Crystal; Space group; Functional; Reflectance (450 nm) [%]; Reflectance (550 nm) [%]; Reflectance (633 nm) [%]; Reflectance (650 nm) [%]
La3Cu2Ag4; C2/m; r2SCAN meta-GGA; 45; 56; 70; 73
Pt6Cu5Sn; Cmmm; r2SCAN meta-GGA; 55; 55; 59; 59
Y3GaC; Imma; r2SCAN meta-GGA; 48; 41; 47; 48
La2ZnGa; Fm-3m; r2SCAN meta-GGA; 62; 62; 59; 60
Ca3Hg2In; P4/mmm; r2SCAN meta-GGA; 56; 61; 69; 69
SrCa3Sn12; P4/mmm; r2SCAN meta-GGA; 80; 85; 84; 83
Y2RuB10; Pbam; r2SCAN meta-GGA; 38; 37; 37; 37
TaRuAs; P-6m2; r2SCAN meta-GGA; 59; 56; 52; 54